- ordered Mg0.2Cd0.8O (I-4): GW (G₀W₀@r2SCAN) calculated band gap 1.81 eV
- BiSb3Te6 (Cm), electrons: r2SCAN+SOC (remark: The undoped crystal's own electrons and holes change the coefficient by 10 μV/K or more up to 10¹⁸ per cm³ at 300 K, up to 10¹⁹ at 600 K and up to 10²⁰ at 900 K, and the second set's often at heavier doping and lower temperature too. Those values, of which some even have their sign reversed, hang on the gap, and on giving electrons and holes the same relaxation time. r2SCAN usually makes a gap too narrow. HSE06 gives these bands a gap of 0.12 eV) maximum S²σ/τ at 300 K for abs(S) ≥ 100 μV/K 6.8 ×10¹⁰ W/(m K² s), maximum S²σ/τ at 900 K for abs(S) ≥ 100 μV/K 31 ×10¹⁰ W/(m K² s)
- ordered ZrSe0.5S1.5 (C2/m), zirconium-site nickel, Wyckoff site 4i, x = 0.25, y = 0, z = 0.12: HSE06 (remark: further charges may be stable) trap level Et − Ev (0/-1) 0.33 eV, trap depth Ec − Et (0/-1) 1.01 eV, trap level Et − Ev (-1/-2) 0.71 eV, trap depth Ec − Et (-1/-2) 0.63 eV
- amorphous Hf33.33O66.67, hafnium-site rhodium, mean value for the sites sampled: r²SCAN (remark: the same calculation in HSE06 failed its lab check; a learned potential made the glass) trap level Et − Ev (0/-1) 1.35 eV, trap level Et − Ev (-1/-2) 2.53 eV, trap level Et − Ev (-2/-3) 3.14 eV, trap level Et − Ev (-1/-3) 2.84 eV
- strontium chromium oxide Sr3Cr2O7 (Cmce): r2SCAN+U magnetic moment 0.00 μ_B/atom
- HfP2S6 (Fdd2): r2SCAN+rVV10 and r2SCAN electron polaron effective mass 2.5 mₑ, hole polaron effective mass 2.9 mₑ
- zinc gallium oxide Zn2Ga2O5 (R3m): r2SCAN+SOC Seebeck coefficient at zero doping and 900 K with 1/τ(E) ∝ DOS(E) -914 μV K⁻¹
- CrH2Br6 (C2/c): r2SCAN+U+rVV10 shifted to the HSE06 gap n∞ 2.04, optical permittivity ε_opt 4.17, refractive index n (λ = 589 nm) 2.28, zero-frequency electronic birefringence Δn(0) 0.194, birefringence at 589 nm 0.481, photon energy hν at the 1 per micron onset of direct absorption 1.76 eV
- Cs2PdAuBr6 (I4/mmm): r2SCAN+rVV10 magnitude of CQ(Au) 44.3 MHz, highest ν_NQR(Au) 22.2 MHz
- LaBO3(101) [Pnma]/Bi12SiO20(100) [I23] interface: r2SCAN+rVV10 with HSE06 band edges electron barrier from Bi12SiO20 into LaBO3 2.81 eV
- intermetallic V6Cr5Mn (Immm): r2SCAN+SOC MAE/V 0.0099 MJ/m³, magneto-crystalline anisotropy energy E_MCA 0.0008 meV per magnetic atom
- SnHgAg2SeS3 (Cm), sulfur vacancy defect, Wyck. 4b, frac. coords. 0.36 0.26 0.24: HSE06 (remark: further charges may be stable) trap level Et − Ev (+2/0) 0.25 eV, trap depth Ec − Et (+2/0) 0.56 eV
- intermetallic PtAu2Al6 (Immm): r²SCAN principal EFG component Vzz at the Pt site 2.05 ×10²¹ V/m², EFG asymmetry (Pt) 0.24, principal EFG component Vzz at the Au site 0.91 ×10²¹ V/m², EFG asymmetry (Au) 0.37, magnitude of CQ(Au) 12.0 MHz, highest ν_NQR(Au) 6.14 MHz
- intermetallic La5Co2Cu2 (Ima2): r²SCAN ΔE (lowest non-altermagnetic order minus lowest altermagnetic order) 0.6 meV per magnetic atom
- NpNCl (R-3m): HSE06 calculated band gap 1.25 eV
- intermetallic LiZr3Ir4 (I4/mmm): r²SCAN principal EFG component Vzz at the Ir site 10.3 ×10²¹ V/m², EFG asymmetry (Ir) 0.02, magnitude of CQ(Ir) 204 MHz, highest ν_NQR(Ir) 102 MHz
- intermetallic BaLa2Ru (Pmmn): r²SCAN calculated band gap 0.00 eV
- Ba6Sn2P (P21/c): r²SCAN hole effective mass along c 2.3 mₑ, m*h,b 2.8 mₑ, mh* normal to the bc plane 5.1 mₑ
- AuSbF6 (P-1), Au-197 Moessbauer spectrometry: r²SCAN Au quadrupole splitting -1.21 mm/s, principal EFG component Vzz at the Au site -10.3 ×10²¹ V/m², EFG asymmetry (Au) 0.85
- intermetallic ScHfMn4 (F-43m): r2SCAN+SOC local orbital moment on Mn for spin quantisation along the a axis -0.001 μ_B, orbital magnetic moment of manganese with spins along the b axis -0.002 μ_B
- Mn3Rh4Si (I4/mmm): r2SCAN+SOC MAE/V 0.55 MJ/m³, magneto-crystalline anisotropy energy E_MCA 0.12 meV per magnetic atom, magnetocrystalline anisotropy field μ₀H_A 0.96 T, magnetic hardness parameter 0.58, theoretical (BH)_max 409 kJ/m³
- strontium zinc iridium oxide Sr6ZnIr2O12 (C2/m): HSE06 max abs(m) in Ir atomic spheres 0.88 μ_B, max abs(m) in O atomic spheres 0.26 μ_B
- CdGa4P4S (R3m), Cd vacancy: DD-RSH-CAM (remark: further charges may be stable) trap level Et − Ev (+2/-1) 0.15 eV, trap depth Ec − Et (+2/-1) 2.36 eV
- Co2Si on a CdZnTe2(110) substrate: r²SCAN energy per unit interface area 1.63 J/m2
- Mn2PdCuN (P4/mmm): r2SCAN+SOC MAE/V 0.099 MJ/m³, magneto-crystalline anisotropy energy E_MCA 0.019 meV per magnetic atom
- Cs3AuBrF (P21/m): r2SCAN+rVV10 principal EFG component Vzz at the Au site -2.42 ×10²¹ V/m², EFG asymmetry (Au) 0.14, magnitude of CQ(Au) 31.9 MHz, highest ν_NQR(Au) 16.0 MHz
- titanium zinc antimonide Ti6ZnSb (Pm-3): r²SCAN total spin mag. moment incl. SO coupling 1.00 μB per formula unit
- barium silver manganese sulfide BaAg2MnS4 (I222): r²SCAN rms vibrational amplitude of Ag in the a direction at 298 K 0.135 angstrom, rms displacement u_rms of Ag along [010] at T = 298 K 0.137 angstrom, rms vibrational amplitude of silver in the c direction at 298 K 0.202 angstrom, rms vibrational amplitude of Ba in the a direction at 298 K 0.132 angstrom, rms displacement u_rms of Ba along [010] at T = 298 K 0.117 angstrom, rms vibrational amplitude of barium in the c direction at 298 K 0.113 angstrom
- LiAsSe2 (Cc): r²SCAN per-axis rms displacement of Li atoms from equilibrium at 0 K 0.114 angstrom, per-axis rms displacement of As atoms from equilibrium at 0 K 0.046 angstrom, per-axis rms displacement of Se atoms from equilibrium at 0 K 0.049 angstrom
- silver manganese tin selenide AgMn2SnSe4 (I-42m): r2SCAN+rVV10 spin polarisation at the Fermi level -91 %
- intermetallic Zr5Ni2Pt (I4/mcm): r²SCAN principal EFG component Vzz at the Pt site -5.49 ×10²¹ V/m², EFG asymmetry (Pt) 0.00
- V2Au3 (P4/nmm): r2SCAN+SOC MAE/V -1.52 MJ/m³, magneto-crystalline anisotropy energy E_MCA -0.39 meV per magnetic atom